DFT results

compound  symmetry  case  theory  remark  highest zone-center phonon [cm⁻¹]
lithium copper selenide LiCuSe  No. 194  -  r2SCAN  without LO-TO splitting  337
NiCoSn₈ intermetallic  No. 21  -  PET-OMat-S (machine-learned potential)  without LO-TO splitting  180
francium potassium sodium phosphide FrKNaP  No. 164  -  PET-MAD-S 1.6 (machine-learned potential)  without LO-TO splitting  198
CaNiGa₆ intermetallic  No. 123  -  HSE06  without LO-TO splitting  265
niobium tungsten boride Nb₄WB₆  No. 65  -  PET-OMat-S (machine-learned potential)  without LO-TO splitting  785
C₁₀H₂₂MnN₄O₁₆P₄  No. 2  at a pressure of 2.5 GPa  rVV10  without LO-TO splitting  3491
BeHg2Zn2S5  C2221  -  PET-OMAD-S (machine-learned potential)  without LO-TO splitting  519
Sn₃SeTe₂  No. 164  uniaxially strained by -0.5% along [0001]  r2SCAN  without LO-TO splitting  142